DFT results

HSE06 on r2SCAN geometries predicts that an O atom (bonded to 1 In, 1 Ga and 1 Zn at 1.80 to 2.05 Å) in InGaZnO$_{4}$ quenched into the amorphous state at 270 K ps⁻¹ (defect-free, quenched sample 8) (remark: such values missed their lab check; a learned potential made the glass) has a ¹⁷O C_Q of 4.57 MHz.

transition-state theory on rev-vdW-DF2//r2SCAN+rVV10 gives the reaction [C4H10O2Si]H* + MoO2Cl2 → [C4H10O2Si]MoO2Cl* + HCl at a full inhibitor layer of butyltrihydroxysilane (bound by Si(nBu)(OH)3 + H* → SiC4H11O2* + H2O; 2.8 per nm²), less one molecule per cell, on a-SiO$_{2}$ with an OH site density of 4.1 sites/nm² (1.45 nm² cell, gas at 10 Pa) (remark: not checked against measurements; an unconfirmed saddle; one patch of a glass that a learned potential made; the separated products may be too high; the slab has a lower form; with estimated vibrations) a log10 of the net rate per site in s⁻¹ at 250 °C, ignoring competing reactions of 0.3, a log10 of the net rate per site in s⁻¹ at 400 °C, ignoring competing reactions of 0.0 and a log10 of the net rate per site in s⁻¹ at 550 °C, ignoring competing reactions of -0.2.

harmonic transition-state theory on rev-vdW-DF2 gives the decomposition of surface-bound CH$_{2}$C(CH$_{2}$)CH$_{2}$O to surface-bound CH$_{2}$C(CH$_{2}$)CHO and hydrogen adatom on Ru(10$\bar{1}$1) (remark: this method missed its lab check on barriers; the saddle is mainly another motion than the bond's breaking) a log10 k$_{fwd}$ (s⁻¹) at 200 °C of 9.0, a log10 k$_{fwd}$ (s⁻¹) at 300 °C of 9.6, a log10 k$_{fwd}$ (s⁻¹) at 400 °C of 10.1 and a base-10 logarithm of the per-site reverse rate constant in s⁻¹ at 300 °C and unit coverages of 3.1.